Simulation summary

Calculations on orthorhombic RbKMgSnTe4 (space group I222, #23) with SCAN (remark: doubtful: it includes the strain energy of another functional's geometry) yield an energy of mixing from K2MgSnTe4 and Rb2MgSnTe4 in the I-42m structure of 2.270 meV/atom.